We ran r2SCAN+rVV10, for the best-conducting or the mean polarisation on trigonal barium magnesium palladium hydride (BaMg2PdH8) [P-3m1, trigonal] and found that its lowest plasmon energy (best-conducting or mean polarization) is 2.24 eV.
When hexagonal Cs2Ge3O9Ti [P-6c2, hexagonal] is calculated with hybrid DFT (HSE06), the calculated Eg (direct) is 4.78 eV.
When beta-AlGaO3 is calculated with a calculation of effective masses (r2SCAN on HSE06's structure, without spin-orbit coupling), the average effective mass of holes is 3.53 m0, the DOS effective mass of electrons mde is 0.35 m0, the lightest principal electron mass is 0.32 m0, the maximum directional electron effective mass is 0.38 m0, the splitting between the lowest and next conduction bands at the conduction band minimum is 2.32 eV and the valence-band DOS effective mass is 4.79 m0.
We ran r2SCAN, of the electrons alone, at long wavelengths on cubic cesium rubidium indium fluoride (Cs2RbInF6) [Fm-3m, cubic] and found that its refractive index (RI) is 1.473 and its birefringence magnitude is 0.000.
We ran the Wannier-Mott model (on r2SCAN's masses and permittivity) on stannite Cu2GeS4Zn and found that its Wannier-Mott exciton radius is 36.8 Å and its Wannier-Mott exciton binding energy is 0.024 eV.
When trigonal ClPSi [P3m1, trigonal] is calculated with r2SCAN+rVV10, the hole effective mass in the heaviest direction is 1.05 m0, the energy separation between the highest and second-highest valence bands at the VBM k-point is 2.90 eV, the smallest vertical gap to the next band up among states near the conduction band edge is 0.63 eV, the closest approach in energy of the top valence band to the next lower band around the VBM is 2.50 eV and the electron DOS effective mass m*_DOS (limited) is 1.85 m0.
When orthorhombic HgO3Te [Pnma, orthorhombic] is calculated with DFT (r2SCAN), the density ρ is 7.76 g cm⁻³ and the cohesive energy Ec is 3.06 eV/atom. As measured, HgO3Te (phase not stated) has a density of 7.66 g/cm³.
When rhombohedral Cu3NbSe3Te [R3m, rhombohedral] is calculated with DFT (r2SCAN), the static εr is 7.7.
When rhombohedral Cs-Pb compound Cs2Pb3 [R-3, rhombohedral] is calculated with r2SCAN+rVV10, the E_f is -0.28 eV/atom.
We ran PBEsol with the coupling to phonons on orthorhombic Y-Nb-Ru compound Y2NbRu3 [Cmmm, orthorhombic] and found that its γ is 5.41 mJ/(mol K²).
We ran DFT (r2SCAN) on orthorhombic N3O2ScTa2 [Cmcm, orthorhombic] and found that its calculated Kane energy parameter of the lowest vertical band-to-band transition is 1.67 eV.
We ran anisotropic Eliashberg theory in PBEsol on trigonal zirconium niobium carbide (ZrNb3C4) [P-3m1, trigonal] and found that its anisotropic Eliashberg Tc is 15.9 K.